| Compound | Case | Theory | Remark | Result |
|---|---|---|---|---|
| amorphous TiO₂ surface with an OH density of 4.1 nm⁻² | reaction C3H9OSi* + H2O → C3H10OSi + OH* at a full inhibitor layer of (dimethylamino)trimethylsilane (bound by SiMe3(NMe2) + H* → SiC3H9* + C2H7N; 3.4 per nm²), 1.46 nm² cell | rev-vdW-DF2//r2SCAN+rVV10 | r2SCAN+rVV10 missed its lab check on layers' densities and losses; one patch of a glass that a learned potential made | E_a from the adsorbed state 0.78 eV; E_TS relative to the separated reactants 0.39 eV; reaction energy from the separated reactants to the adsorbed products 0.31 eV; E(separated products) − E(separated reactants) 0.63 eV; energy of desorption of the volatile product 0.32 eV |
| otherwise saturated H/Si(001)-(2×1) surface | reaction SnH2* → Sn* + H2(g) (elimination from an adsorbed fragment; the group's H leaves with one of its own H atoms) bridging neighbouring atoms of two dimers in one row (Si and Si), 2.36 nm² cell | r2SCAN+rVV10 | not checked against measurements | reaction barrier 1.58 eV; reverse activation energy relative to the adsorbed products 1.03 eV |
| TiN(111), with a full layer of O in the places of the next N, and H on one O in three | reaction O-H* + MoCl5 → O-MoCl4* + HCl, 0.93 nm² cell | optB88-vdW//r2SCAN+rVV10 | r2SCAN+rVV10 missed its lab check on barriers; includes a rearrangement of the surface; the saddle may be that of another motion | E_a from the adsorbed state 0.96 eV |
| amorphous Al2O3 with 7.2 OH per nm² | reaction O-H* + Mo(NMe2)4 → O-Mo(NMe2)3* + HNMe2 (Mo(NMe2)4 = tetrakis(dimethylamido)molybdenum) at a full inhibitor layer of bis(dimethylamino)dimethylsilane (bound by SiMe2(NMe2)2 + H* → SiC4H12N* + C2H7N; 1.8 per nm²), less one molecule per cell,, 1.11 nm² cell | HSE06-D3(BJ)//r2SCAN+rVV10 | not checked against measurements; an unconfirmed saddle; its electronic state is in doubt; one patch of a glass that a learned potential made; the slab has a lower form | E_a from the adsorbed state 0.59 eV |
| β-Si₃N₄(0001) with a mixed termination of 6.0 NH and 6.0 F per nm² | etch step (*N)2(*NH)SiF + H2O(g) → (*N)2SiF(OH)···*NH2 (H2O adding across the Si-N back bond (to *NH)), 1.50 nm² cell | HSE06-D3(BJ)//r2SCAN+rVV10 | r2SCAN+rVV10 missed its lab check on barriers | energy barrier from the adsorbed reactants to the transition state 1.71 eV; TS energy relative to isolated reactants 1.32 eV; energy barrier for the reverse reaction 0.65 eV |
| otherwise H-covered (0001) surface of 4H-SiC | reaction SiCl3CH3(g) → SiCl2CH3* + Cl* (dissociative adsorption) at two neighbouring top atoms (bare Si and bare Si), 0.98 nm² cell | rev-vdW-DF2//r2SCAN+rVV10 | r2SCAN+rVV10 missed its lab check on barriers; a spin crossing wasn't calculated; a structure isn't fully relaxed; its electronic state is in doubt | activation barrier from the adsorbed state -0.02 eV; energetic span δE, max(E_j − E_i) with state j after state i 0.00 eV |
| amorphous SiO2 with 4.1 OH per nm², carrying the product of O-H* + Ru(PhEt)(Et-chd) → O-Ru(PhEt)(Et-chd·H)* | reaction Ru(PhEt)(Et-chd·H)* + H2 → Ru(Et-chd·H)(H2)* + PhEt, 1.45 nm² cell | rev-vdW-DF2//r2SCAN+rVV10 | not checked against measurements; a lower path may exist; from a constrained structure, not a true saddle; one patch of a glass that a learned potential made; the precursor's own reaction is doubtful; the slab has a lower form | E_a from the adsorbed state 2.05 eV; E_TS relative to the separated reactants 1.98 eV |
| adsorbate-free β-Ga₂O₃(010) | ligand transfer O* + COCl2 → O-COCl* + Cl*, which hands Cl to a top Ga atom (originally bonded to 3 O), 1.37 nm² cell | RPBE//r2SCAN+rVV10 | not checked against measurements; the surface is metastable, as it has a lower form | intrinsic activation energy (relative to the adsorbed reactant) 0.36 eV; transition state energy with respect to the separated reactants 0.47 eV; energy barrier for the back reaction 2.23 eV; highest overall barrier between any state and a later state on the energy profile 0.47 eV |